Simulation summary

r²SCAN+U+rVV10 predicts that WZr2O6 [C2/m, No. 12] has an E_form of -3.02 eV atom⁻¹. r²SCAN predicts that Y2SiTe [R-3m, No. 166] has an E_form of -1.30 eV atom⁻¹. r²SCAN+rVV10 gives Pr2CaTe4 [I-42d, No. 122] an E_form of -1.77 eV atom⁻¹. r²SCAN gives Pd3Mg9La [C2/m, No. 12] an E_form of -0.39 eV atom⁻¹. r²SCAN predicts that SnCo24Fe7 [Pm-3m, No. 221] has an E_form of 0.02 eV atom⁻¹. r²SCAN gives PtTi9Sc8B36 [R-3m, No. 166] an E_form of -0.94 eV atom⁻¹. HSE06+D3 gives Hg3GeO2F6 [P-3m1, No. 164] an E_form of -1.65 eV atom⁻¹. r²SCAN+rVV10 gives ZnSrOTe [P6_3mc, No. 186] an E_form of -1.84 eV atom⁻¹. r²SCAN gives Ir2Sn3 [P63/mmc] an E_form of -0.26 eV atom⁻¹. r²SCAN gives NbIr5 [Cmmm] an E_form of -0.42 eV atom⁻¹. r²SCAN+rVV10 gives Mg2SrN2 [P-3m1, No. 164] an E_form of -0.93 eV atom⁻¹. r²SCAN+rVV10 predicts that FeYH4 [Cmcm, No. 63] has an E_form of -0.47 eV atom⁻¹. r²SCAN predicts that Co2VB4 [Immm, No. 71] has an E_form of -0.51 eV atom⁻¹. r²SCAN+rVV10 predicts that Ge2AsTe6 [C2/c, No. 15] has an E_form of 0.06 eV atom⁻¹. r²SCAN gives IrHo3Ge3 [C2/m, No. 12] an E_form of -1.00 eV atom⁻¹. r²SCAN+rVV10 predicts that InCd2CuS4 [I-42m, No. 121] has an E_form of -0.70 eV atom⁻¹. r²SCAN+rVV10 predicts that La5SbTe4 [I4/mmm, No. 139] has an E_form of -1.79 eV atom⁻¹. r²SCAN predicts that Al8V [I4/mmm, No. 139] has an E_form of -0.06 eV atom⁻¹. r²SCAN predicts that MoNbBC [Cmcm, No. 63] has an E_form of -0.63 eV atom⁻¹. r²SCAN+rVV10 predicts that kusachiite (copper bismuth oxide) has an E_form of -1.22 eV atom⁻¹. r²SCAN+rVV10 gives InLiGeSe4 [I-4, No. 82] (ISPIN = 1) an E_form of -0.71 eV atom⁻¹. r²SCAN predicts that V2CrLi3O6 [C2/m, No. 12] has an E_form of -2.51 eV atom⁻¹. HSE06 predicts that GeSiSe3 [C2/m] has an E_form of -0.34 eV atom⁻¹. r²SCAN+rVV10 gives Sr2PdO3 [Immm] an E_form of -2.34 eV atom⁻¹.